Computed values

1. CaZnOS (P63mc), -1.5% uniaxial strain along [11-20]: r2SCAN+D3(BJ) volume 16.9 Å3/atom